Computed values

According to r2SCAN meta-GGA, a C dangling bond (backed by three Si, a C adatom over a second-layer C) near the interface of nitrided SiO2 on the polar faces of 4H-SiC (0.5 Å into the amorphous SiO2 from interface 1, the Si face, (0001), of 4H-SiC against nitrided SiO2, total charge +1, reaction: C-H → bare C + H in a nearby bond) (remark: one path at one site in one model; the bonds that change differ from those named; an end point may not be fully relaxed; the path dips below its end; the same calculation in HSE06 missed its lab check) has an energy of the final state relative to the neutral passivated site alone and a hole at the valence edge of 4H-SiC of 2.56 eV.